GeSb2Se4 (R3m), neutral Se antisite on the Sb site (site 1 of 2), periodic cell with 28 atoms
functional: rev-vdW-DF2
mean outward shift of the defect site's first shell of neighbours: 0.079 Å
largest shift of a host atom: 0.232 Å

AlP (Imm2), neutral P-site vacancy, 32-atom supercell at -1% (110) epitaxial strain
functional: DFT (PBEsol)
mean outward shift of the defect site's first shell of neighbours: -0.232 Å
largest shift of a host atom: 0.319 Å

ordered WSe1.75Te0.25 (P3m1), neutral W-site vacancy (site 3 of 4), periodic cell with 36 atoms
functional: PBE+D3(BJ)
mean outward shift of the defect site's first shell of neighbours: -0.084 Å
largest shift of a host atom: 0.162 Å

MgZn2O3 (P3m1), neutral Zn-site vacancy (site 2 of 4), periodic cell with 36 atoms
functional: DFT (PBE)
mean outward shift of the defect site's first shell of neighbours: 0.295 Å
largest shift of a host atom: 0.319 Å

RuPtCu2Al8 (C222), neutral Al-site vacancy (next to 11 Al, 2 Cu and 2 Pt), periodic cell with 36 atoms
functional: DFT (PBEsol)
mean outward shift of the defect site's first shell of neighbours: -0.017 Å
largest shift of a host atom: 0.200 Å

SnSi5C6 (P3m1), neutral C-site vacancy (site 2 of 6), periodic cell with 48 atoms
functional: DFT (r2SCAN)
mean outward shift of the defect site's first shell of neighbours: 0.079 Å
largest shift of a host atom: 0.135 Å

ordered CdS0.5Se0.5 (P3m1), neutral S-site vacancy (site 1 of 2), periodic cell with 32 atoms
functional: DFT (PBEsol)
mean outward shift of the defect site's first shell of neighbours: -0.285 Å
largest shift of a host atom: 0.762 Å

KLiAgI3 (Pmm2), neutral Li vacancy, 24-atom cell
functional: DFT (PBEsol)
mean outward shift of the defect site's first shell of neighbours: -0.016 Å
largest shift of a host atom: 0.312 Å